DFT results

Task: estimate the rev-vdW-DF2 result for atomic P adsorbed on Mo(110) (remark: this method missed its lab check).
Answer: formation energy referenced to gas-phase PH₃ and H₂ -2.44 eV

Task: estimate the optB88-vdW//rev-vdW-DF2 result for the CH₃CH₂CH₂CH₂/W(110) adsorption system (remark: the same calculation in rev-vdW-DF2 missed its lab check).
Answer: formation energy referenced to gas-phase CH₄ and H₂ 1.50 eV